DFT results

Compound	Space group	Case	Theory	Voronoi spin population of the atom [electrons]
monoclinic HfO2	P21/c	Al on Hf's site next to interstitial Li, charge +1, spin 1/2, about C1 symmetry, nucleus: O with 3 Hf at 2.05 to 2.12 Å, 4.93 Å from the atom with the most spin	r2SCAN on HSE06 geometries	0.017